Simulation summary

(110)-oriented silicon in which every top surface atom carries one F atom, etch step (*Si)(*SiF)2SiF + MeOH(g) → (*Si)(*SiF)2Si(OCH3) + HF(g) (MeOH replacing F), lateral cell size: 1.25 nm²; r2SCAN+rVV10; zero-point energy term ΔZPE in the reaction barrier from the adsorbed state -0.05 eV; ZPE correction to the transition-state energy relative to the separated reactants 0.02 eV; ZPE(adsorbed reactant state) − ZPE(separated reactants) 0.06 eV; ΔZPE of reaction (isolated reactants to isolated products) -0.07 eV